Simulation summary

* am-Ga$_{2}$O$_{3}$, Ga atom (neighbours O at 1.85, 1.88 and 1.93 Å; H at 2.05 Å; nearest metal Ga at 3.09 Å; 1.83 Å from the defect) with the most spin in its sphere at an O vacancy holding one H (charge 0; as H on metal; the missing O was bonded to 3 Ga; nearest metals Ga at 1.8 Å, Ga at 2.2 Å, Ga at 2.2 Å, Ga at 3.0 Å and Ga at 3.2 Å): r2SCAN (remark: a learned potential made the glass; this form is never the stable one in HSE06) atomic s spin population ρ$_{s}$ in the PAW sphere 0.201 electrons, p-projected spin density integrated over the atomic PAW sphere 0.116 electrons, spin-up minus spin-down d occupation in the atom's PAW sphere -0.005 electrons
* am-InGaZnO$_{4}$, In atom (neighbours O at 2.06, 2.12, 2.15, 2.19 and 2.38 Å; nearest metal Ga at 3.06 Å; 5.17 Å from the defect) at an O vacancy (charge +1; the missing O was bonded to 2 In, 1 Ga and 1 Zn; nearest metals In at 2.1 Å, In at 2.2 Å, Ga at 2.4 Å, Zn at 2.5 Å and In at 3.2 Å): r2SCAN (remark: a learned potential made the glass; this form is never the stable one in HSE06) atomic s spin population ρ$_{s}$ in the PAW sphere 0.002 electrons, p-projected spin density integrated over the atomic PAW sphere 0.001 electrons, spin-up minus spin-down d occupation in the atom's PAW sphere 0.000 electrons
* amorphous Ga-Zn oxide (Ga:Zn = 1:1), Ga atom (neighbours O at 1.83, 1.93, 1.98, 2.13 and 2.16 Å; nearest metal Ga at 2.99 Å; 3.9 Å from the defect) at an O vacancy (charge +1; the missing O was bonded to 2 Ga and 2 Zn; nearest metals Ga at 1.8 Å, Ga at 1.8 Å, Zn at 2.3 Å, Zn at 2.4 Å and Zn at 3.5 Å): HSE06 on r²SCAN geometries (remark: a learned potential made the glass; this form is never the stable one in HSE06) atomic s spin population ρ$_{s}$ in the PAW sphere 0.006 electrons, p-projected spin density integrated over the atomic PAW sphere 0.004 electrons, spin-up minus spin-down d occupation in the atom's PAW sphere 0.000 electrons
* a-Ga-Zn-O (cation ratio Ga:Zn = 1:2), Zn atom (neighbours O at 1.96, 1.97, 1.98 and 1.99 Å; nearest metal Ga at 3.14 Å; 5.21 Å from the defect) at interstitial H (charge 0; as a hydroxyl; nearest metals Ga at 2.4 Å, Zn at 2.5 Å, Ga at 2.6 Å, Zn at 2.7 Å and Zn at 2.8 Å): HSE06 on r²SCAN geometries (remark: a learned potential made the glass; this form is never the stable one in HSE06) atomic s spin population ρ$_{s}$ in the PAW sphere 0.004 electrons, p-projected spin density integrated over the atomic PAW sphere 0.003 electrons, spin-up minus spin-down d occupation in the atom's PAW sphere 0.002 electrons
* a-Ga-Zn-O (cation ratio Ga:Zn = 5:1), O atom (neighbours Ga at 1.89 Å (which has 5 O), Ga at 1.89 Å (4 O), Ga at 1.92 Å (3 O); 2.62 Å from the defect) at an O vacancy holding one H (charge 0; as H on metal; the missing O was bonded to 3 Ga; nearest metals Ga at 1.3 Å, Ga at 1.7 Å, Ga at 2.8 Å, Ga at 3.3 Å and Ga at 3.5 Å): r2SCAN (remark: a learned potential made the glass; this form is never the stable one in HSE06) atomic s spin population ρ$_{s}$ in the PAW sphere 0.005 electrons, p-projected spin density integrated over the atomic PAW sphere 0.046 electrons
* a-InGaZnO (In:Ga:Zn = 1:3:6), O atom (neighbours Ga at 1.85 Å (which has 4 O), Zn at 1.89 Å (3 O), Zn at 1.99 Å (4 O); 3.27 Å from the defect) at an O vacancy (charge +1; the missing O was bonded to 4 Zn; nearest metals Zn at 1.9 Å, Zn at 2.0 Å, Zn at 2.8 Å, Zn at 2.9 Å and Zn at 3.2 Å): r2SCAN (remark: a learned potential made the glass; this form is never the stable one in HSE06) atomic s spin population ρ$_{s}$ in the PAW sphere 0.004 electrons, p-projected spin density integrated over the atomic PAW sphere 0.029 electrons
* a-Ga-Zn-O (cation ratio Ga:Zn = 2:1), O atom (neighbours Ga at 1.81 Å (which has 4 O), Ga at 1.90 Å (4 O), Ga at 2.14 Å (5 O); 2.38 Å from the defect) at an O vacancy (charge +1; the missing O was bonded to 2 Ga and 1 Zn; nearest metals Zn at 1.6 Å, Ga at 1.7 Å, Ga at 3.1 Å, Ga at 3.3 Å and Ga at 3.3 Å): r2SCAN (remark: a learned potential made the glass; this form is never the stable one in HSE06) atomic s spin population ρ$_{s}$ in the PAW sphere 0.006 electrons, p-projected spin density integrated over the atomic PAW sphere 0.066 electrons
* a-InGaZnO (In:Ga:Zn = 1:3:2), O atom (neighbours Ga at 1.86 Å (which has 3 O), Ga at 1.90 Å (4 O), In at 2.10 Å (5 O); 2.29 Å from the defect) at an O vacancy (charge +1; the missing O was bonded to 1 In, 1 Ga and 1 Zn; nearest metals Ga at 1.7 Å, Zn at 2.0 Å, In at 2.5 Å, Ga at 3.1 Å and In at 3.4 Å): r2SCAN (remark: a learned potential made the glass; this form is never the stable one in HSE06) atomic s spin population ρ$_{s}$ in the PAW sphere 0.007 electrons, p-projected spin density integrated over the atomic PAW sphere 0.043 electrons
* amorphous In-Ga-Zn oxide (In:Ga:Zn = 2:3:1), In atom (neighbours O at 2.09, 2.11, 2.13, 2.21 and 2.32 Å; nearest metal In at 2.99 Å; 1.93 Å from the defect) at an O vacancy holding one H (charge 0; as H on metal; the missing O was bonded to 2 In, 1 Ga and 1 Zn; nearest metals In at 1.9 Å, In at 2.0 Å, In at 2.6 Å, In at 2.8 Å and Ga at 3.4 Å): LAK on r²SCAN geometries (remark: a learned potential made the glass; this form is never the stable one in HSE06) atomic s spin population ρ$_{s}$ in the PAW sphere 0.027 electrons, p-projected spin density integrated over the atomic PAW sphere 0.039 electrons, spin-up minus spin-down d occupation in the atom's PAW sphere 0.011 electrons
* a-Ga-Zn-O (cation ratio Ga:Zn = 1:5), O atom (neighbours Zn at 1.92 Å (which has 3 O), Zn at 1.97 Å (4 O), Zn at 2.13 Å (4 O), Zn at 2.18 Å (5 O); 2.4 Å from the defect) at an O vacancy (charge +1; the missing O was bonded to 1 Ga and 2 Zn; nearest metals Ga at 1.8 Å, Zn at 1.8 Å, Zn at 1.8 Å, Zn at 3.1 Å and Zn at 3.4 Å): r2SCAN (remark: a learned potential made the glass; this form is never the stable one in HSE06) atomic s spin population ρ$_{s}$ in the PAW sphere 0.005 electrons, p-projected spin density integrated over the atomic PAW sphere 0.053 electrons
* a-InGaZnO (In:Ga:Zn = 4:1:1), In atom (neighbours O at 2.11, 2.15, 2.16, 2.17 and 2.20 Å; nearest metal Ga at 3.22 Å; 6.38 Å from the defect) at an O vacancy holding one H (charge 0; as H on metal; the missing O was bonded to 2 In, 1 Ga and 1 Zn; nearest metals Zn at 2.0 Å, In at 2.3 Å, In at 2.3 Å, Ga at 2.3 Å and Ga at 3.3 Å): HSE06 on r²SCAN geometries (remark: a learned potential made the glass; it may ionize in a larger cell; this form is never the stable one in HSE06) atomic s spin population ρ$_{s}$ in the PAW sphere 0.005 electrons, p-projected spin density integrated over the atomic PAW sphere 0.002 electrons, spin-up minus spin-down d occupation in the atom's PAW sphere 0.001 electrons
* amorphous In-Ga-Zn oxide (In:Ga:Zn = 2:1:2), In atom (neighbours O at 2.10, 2.11, 2.11, 2.14 and 2.28 Å; nearest metal Zn at 3.11 Å; 4.27 Å from the defect) at interstitial H (charge 0; as H on metal; nearest metals Zn at 1.7 Å, In at 2.0 Å, Zn at 3.1 Å, In at 3.2 Å and Ga at 3.3 Å): HSE06 on r²SCAN geometries (remark: a learned potential made the glass; the structure isn't a minimum in HSE06; this form is never the stable one in HSE06) atomic s spin population ρ$_{s}$ in the PAW sphere -0.004 electrons, p-projected spin density integrated over the atomic PAW sphere -0.002 electrons, spin-up minus spin-down d occupation in the atom's PAW sphere 0.001 electrons
* a-In-Ga-O (cation ratio In:Ga = 2:1), O atom (neighbours Ga at 1.81 Å (which has 3 O), Ga at 2.08 Å (5 O), In at 2.28 Å (6 O), In at 2.62 Å (6 O); 2.88 Å from the defect) at an O vacancy (charge +1; the missing O was bonded to 2 In and 1 Ga; nearest metals Ga at 1.8 Å, In at 2.2 Å, In at 2.6 Å, In at 3.2 Å and In at 3.4 Å): HSE06 on r²SCAN geometries (remark: a learned potential made the glass; it may ionize in a larger cell; this form is never the stable one in HSE06) atomic s spin population ρ$_{s}$ in the PAW sphere 0.005 electrons, p-projected spin density integrated over the atomic PAW sphere 0.049 electrons
* a-InGaZnO (In:Ga:Zn = 1:1:2), Zn atom (neighbours O at 1.91, 1.94, 1.97 and 2.05 Å; nearest metal Zn at 3.20 Å; 2.34 Å from the defect) at interstitial H (charge 0; as H on metal; nearest metals Zn at 1.7 Å, Ga at 2.0 Å, Zn at 2.3 Å, Ga at 2.5 Å and Ga at 3.4 Å): HSE06 on r²SCAN geometries (remark: a learned potential made the glass; the structure isn't a minimum in HSE06; this form is never the stable one in HSE06) atomic s spin population ρ$_{s}$ in the PAW sphere -0.003 electrons, p-projected spin density integrated over the atomic PAW sphere -0.004 electrons, spin-up minus spin-down d occupation in the atom's PAW sphere 0.002 electrons
* a-In-Ga-O (cation ratio In:Ga = 1:1), In atom (neighbours O at 2.06, 2.11, 2.12, 2.28 and 2.37 Å; nearest metal In at 3.20 Å; 2.33 Å from the defect) at an O vacancy (charge +1; the missing O was bonded to 2 In and 1 Ga; nearest metals In at 2.1 Å, In at 2.3 Å, Ga at 3.3 Å, In at 3.4 Å and In at 3.6 Å): HSE06 on r²SCAN geometries (remark: a learned potential made the glass; it may ionize in a larger cell; this form is never the stable one in HSE06) atomic s spin population ρ$_{s}$ in the PAW sphere 0.018 electrons, p-projected spin density integrated over the atomic PAW sphere 0.006 electrons, spin-up minus spin-down d occupation in the atom's PAW sphere 0.002 electrons
* a-InGaZnO (In:Ga:Zn = 1:1:4), In atom (neighbours O at 2.08, 2.11, 2.12, 2.14 and 2.18 Å; nearest metal Zn at 3.01 Å; 4.72 Å from the defect) at an O vacancy (charge +1; the missing O was bonded to 4 Zn; nearest metals Zn at 1.9 Å, Zn at 1.9 Å, Zn at 2.7 Å, Zn at 2.7 Å and Zn at 3.4 Å): HSE06 on r²SCAN geometries (remark: a learned potential made the glass; it may ionize in a larger cell; this form is never the stable one in HSE06) atomic s spin population ρ$_{s}$ in the PAW sphere 0.002 electrons, p-projected spin density integrated over the atomic PAW sphere 0.000 electrons, spin-up minus spin-down d occupation in the atom's PAW sphere 0.001 electrons